First-principles data

Task: estimate the scalar-relativistic Hartree-Fock result for an isolated Se⁰–Nb⁰ atom pair (pair energy minus the sum of the isolated-atom energies, lowest state found) (remark: not checked against measurements).
Answer: energy relative to the separated atoms at R = 0.7 Å 664.8 eV, energy relative to the separated atoms at R = 0.8 Å 410.9 eV, energy relative to the separated atoms at R = 0.9 Å 265.5 eV, energy relative to the separated atoms at R = 1 Å 174.9 eV, energy relative to the separated atoms at R = 1.1 Å 116.4 eV and energy relative to the separated atoms at R = 1.2 Å 77.13 eV

Task: estimate the r2SCAN result for Mo at the [1-10]-tilt Σ11 (113) symmetric grain boundary in fcc Cu (occupying Cu lattice sites, 1.18 solutes per nm²).
Answer: shortest molybdenum-copper distance 2.57 Å, net atomic charge of the Mo solute from Bader analysis 0.58 e and dilation normal to the GB plane relative to the clean GB 0.05 Å

Q: What does r²SCAN + T-matrix and Boltzmann transport give for Nb_Zn in wurtzite ZnO (P63mc) (1E20 defects/cc, defect charge +3, free-carrier scattering off) (remark: this method missed its lab check on dopants that give free carriers; the change in the bonds probably reaches beyond the atoms calculated; the longest shear waves are probably too slow)?
A: The mean rate of pure mass-difference scattering of phonons by defects at 0.5 THz is 0.0022 ns⁻¹ and the mean rate of pure mass-difference scattering of phonons by defects at 1 THz is 0.036 ns⁻¹.

Task: estimate the transition-state theory on HSE06-D3(BJ)//r²SCAN+rVV10 result for the reaction HfI4 → HfI4* (between the inhibitors) at a full inhibitor layer of (dimethylamino)trimethylsilane (bound by SiMe3(NMe2) + H* → SiC3H9* + C2H7N; 2.5 per nm²), less one molecule per cell, on a-HfO2 with a surface OH coverage of 6.7 per nm² (in-plane cell area 1.19 nm², pressure of the gas 10 Pa) (remark: not checked against measurements; a higher saddle may lie on the way; a lower path may exist; from a constrained structure, not a true saddle; one patch of a glass that a learned potential made; the product can fall back, so it assumes a further step that takes 1 s; the top may be a constrained point on the way into the layer; with estimated vibrations).
Answer: log10 of the site-normalised net rate (s⁻¹) at 150 °C, parallel reactions not considered 2.3, log10 of the site-normalised net rate (s⁻¹) at 250 °C, parallel reactions not considered 3.8 and log10 of the site-normalised net rate (s⁻¹) at 350 °C, parallel reactions not considered 3.9

Q: What does CCSD(T)//ωB97X-D3(BJ) give for the gas-phase dissociation SiH2(OtBu) → SiH(OtBu) + H (remark: not checked against measurements)?
A: The dissociation energy at 0 K is 2.30 eV.

Task: estimate the r2SCAN result for RuAl (Pm-3m) (in shear on (123) along [-1-11], other stresses relaxed) (remark: past the first instability in r2SCAN).
Answer: shear force per unit deformed area at 21% shear strain 17.2 GPa, shear force per unit deformed area at 24.5% shear strain 18.2 GPa, shear force per unit deformed area at 26.2% shear strain 17.5 GPa and shear force per unit deformed area at 28% shear strain 16.3 GPa

Q: What does PBEsol on HSE06 geometries give for C_Si-v_N in beta-Si3N4 (net charge 0, electron spin 1/2, host N site with 3 bonds to Si averaging 1.73 Å, symmetry close to Cs)?
A: The total spin population on the C atoms is 0.55 electrons, the total spin population on the N atoms is 0.29 electrons and the total spin population on the Si atoms is 0.16 electrons.

Q: What does HSE06 on r²SCAN geometries give for a Ga atom (bonded to 5 O at 1.90 to 2.02 Å) in amorphous InGaZnO4 quenched at 3 K/ps (defect-free quenched configuration #3) (remark: such values missed their lab check; a learned potential made the glass)?
A: The ⁷¹Ga quadrupole coupling constant (C_Q) is -17.0 MHz.

Q: What does transition-state theory on r²SCAN+rVV10 give for the reaction O-H* + MoO2Cl2 → O-MoO2Cl* + HCl at a full inhibitor layer of CF3COOH (bound by CF3COOH + OH* → C2O2F3* + H2O; 3.6 per nm²) on a-Al2O3 with a surface OH coverage of 7.2 per nm² (in-plane cell area 1.11 nm², pressure of the gas 10 Pa) (remark: not checked against measurements; an unconfirmed saddle; one patch of a glass that a learned potential made; other bonds change too; the slab has a lower form; with estimated vibrations)?
A: The log10(k_rev/s⁻¹) at 400 °C is 6.4.

Task: estimate the r2SCAN result for W at a (11-22)[1-100] STGB in hcp Ru (solute concentration per unit boundary area: 1.06 nm⁻²) (remark: this method missed its lab check).
Answer: energy change on moving the solute from its most stable bulk Ru site to the most stable segregation site (negative if bound) -0.16 eV

Q: What does LDA on r²SCAN+rVV10 geometries give for a free-standing (101) film of 4 cation layers cut from anatase (I41/amd) TiO2 (2×1 cell, with 2 × (O replaced by 2 F) on each face per 39 Å² cell) (remark: not checked against measurements)?
A: The E_surf (mean of both faces, relative to the crystal and free HF and H2O at 0 K) is -0.51 J/m², the E(products) − E(reactants) per O replaced by 2 F when the clean slab reacts with HF and liberates H2O is -1.554 eV and the absolute vacuum-level difference between the two surfaces is 0.00 eV.

Q: What does RPBE//r²SCAN+rVV10 give for the reaction GeH3CH3(g) → GeH2CH3* + H* (dissociative adsorption) at the two atoms of one dimer (bare Si and bare Si) on adsorbate-free Si(001)-(2×1) (lateral cell area of 2.36 nm²) (remark: not checked against measurements)?
A: The adsorption energy prior to reaction, negative for binding is -0.12 eV and the reaction energy relative to the separated reactants is -1.77 eV.

Q: What does transition-state theory on optB88-vdW//r²SCAN+rVV10 give for the reaction [C4H10O3P]* + Mo(cht)(CO)3 → [C4H10O3P]Mo(cht)(CO)2* + CO (Mo(cht)(CO)3 = tricarbonyl(cycloheptatriene)molybdenum) at a full inhibitor layer of butylphosphonic acid (bound by BuPO3H2 → PC4H10O3* + ½ H2; 5.6 per nm²) on bare TiN(100) slab (in-plane cell area 1.78 nm², pressure of the gas 10 Pa) (remark: not checked against measurements; a structure isn't fully relaxed; from a constrained structure, not a true saddle; with estimated vibrations)?
A: The log10 of the surface reaction rate constant relative to the adsorbed state, k in s⁻¹, T = 250 °C is -80.8.

Task: estimate the HSE06 result for a regular O atom near the interface of amorphous Al2O3 on β-Ga2O3(-201) (5.0 Å into the amorphous Al2O3 from interface 1, total charge +1, reaction: O-H → H on another O, sought towards the channel's middle) (remark: one path at one site in one model; the products have a lower arrangement; not checked against measurements).
Answer: activation energy of the reverse reaction 0.59 eV and energy difference between final and initial states, E_f − Ei 0.39 eV

Task: estimate the transition-state theory on r²SCAN+rVV10 result for tetrakis(dimethylamido)hafnium adsorbed on a full inhibitor layer of 2,2,6,6-tetramethyl-3,5-heptanedione (enol) (bound by Hthd + OH* → C11H19O2* + H2O; 1.4 per nm²), less one molecule per cell, on a-SiO2 with a surface OH coverage of 4.1 per nm² (in-plane cell area 1.45 nm², pressure of the gas 10 Pa) (remark: not checked against measurements; one patch of a glass that a learned potential made; the slab has a lower form; with estimated vibrations).
Answer: log10 of the equilibrium fractional coverage of the molecular (non-dissociated) precursor state at 250 °C, ignoring its reactions -7.9

Task: estimate the r2SCAN result for a Ga atom (bonded to 4 O; 2.96 Å from the defect) at interstitial H (charge -1; as H on metal; nearest metals In at 1.7 Å, In at 2.1 Å, Zn at 2.9 Å, Ga at 3.0 Å and In at 3.1 Å) in amorphous In-Ga-Zn-O (In:Ga:Zn = 4:2:3) (remark: not checked against measurements; a learned potential made the glass; usually not the lowest form at this charge; without the cell's charged background, about 0.2 eV higher per unit of positive charge; with the core hole its sign may differ).
Answer: initial-state Ga 1s core-level binding energy shift relative to the Ga average in the defect-free film -0.16 eV and initial-state gallium 1s core-electron binding energy minus that of the same atom without the defect -0.07 eV

Task: estimate the ωB97M-V//ωB97X-D3(BJ) result for gaseous Pt(CH3C(O)CHC(CH2)O)(acac) (acac: acetylacetonate).
Answer: 2S+1 (ground state) 2

Q: What does ωB97X-D3(BJ) give for the gas-phase oxidative addition Ir(C2H4)Cp + H2O → IrH(C2H4)Cp(OH)?
A: The O···H separation in the product after cleavage of this bond is 2.40 Å, the Mayer's bond order for the ruptured oxygen-hydrogen bond in the reaction product is 0.00, the interatomic distance R(Ir-O) of the newly created bond in the product is 2.03 Å, the Mayer bond order of the new Ir-O bond in the product is 0.80, the interatomic distance R(Ir-H) of the newly created bond in the product is 1.58 Å and the Mayer bond order of the new Ir-H bond in the product is 0.86.

Task: estimate the r²SCAN+rVV10 result for one Cu atom on free-standing monolayer 1T-PtSe2 with two Se vacancies, one in each face and as close as they can be (remark: this method missed its lab check; may not be converged).
Answer: ETS − E_free atom for penetration through the sheet -3.19 eV, formation energy of the pass-through transition state, referenced to bulk Cu 0.95 eV and energy at the through-sheet saddle point with respect to an adatom on the defect-free sheet -1.07 eV

Task: estimate the r2SCAN result for an O atom (bonded to 1 Ga and 3 Zn; 3.81 Å from the defect) at interstitial H (charge -1; as H on metal; nearest metals Ga at 1.6 Å, Ga at 2.4 Å, Ga at 2.9 Å, Ga at 3.0 Å and Zn at 3.1 Å) in amorphous ternary oxide containing gallium and zinc in a mole ratio of 5 to 1 (remark: such values missed their lab check; a learned potential made the glass; usually not the lowest form at this charge).
Answer: ¹⁷O quadrupole coupling constant (C_Q) 2.90 MHz and EFG asymmetry parameter η 0.61

Task: estimate the RPBE ΔSCF on r²SCAN+rVV10 geometries result for a C atom (in C5HF6O2; bonded to 3 F and C; one of 2 alike) of reacted hexafluoroacetylacetone (enol) (split into C5HF6O2 (on Mo) and H (on O)) on Mo(110), with half a layer of O in threefold hollows (2×1) (coverage 0.89 per nm²) (remark: not checked against measurements; other products may be lower).
Answer: core-level C 1s binding-energy shift (relative to C bonded to 3 F and C in gaseous Hhfac, 1.32, 1.34, 1.35 and 1.54 Å from its heavy neighbours, after adding the adsorbate-free surface's work function) -2.46 eV

Q: What does LC-ωPBE-D3(BJ)/SMD//B3LYP-D4 give for the aqueous oxidation of the Si-Si bond of SiF-Si at a corner of a ten-atom cage cut from silicon and capped with H, as on a (111) face (a cluster model of silicon) by HO2⁻ (multistep oxidation in 1 M etchant with 3 extra explicit solvent waters) (remark: this method missed its lab check)?
A: The Gibbs free energy of activation ΔG‡ at 25 °C for the greatest climb from the reactants or any previously reached minimum (whether or not on the path) is 86.6 kJ mol⁻¹ and the base-10 logarithm of the per-bond Eyring rate in s⁻¹ at 25 °C and an etchant concentration of 1 mol L⁻¹ is -2.4.

Q: What does r2SCAN give for Ti_Si in RuSi (Pm-3m)?
A: The relaxation volume in a 216-site supercell is 3.3 Å3, the shortest defect–Ru distance is 2.57 Å and the Q_Bader(Ti), defect atom is 1.48 e.

Q: What does HSE06 give for wurtzite AlN alloyed with B at 4.17% of the cation sites (no applied stress, one SQS realization with cell contents Al46B2N48, uniformly poled (one domain)) (remark: not checked against measurements)?
A: The piezoelectric tensor element e33 is 1.50 C/m2, the piezoelectric tensor element e31 is -0.58 C/m2, the piezoelectric tensor element e15 is -0.29 C/m2 and the e31,f is -1.01 C/m2.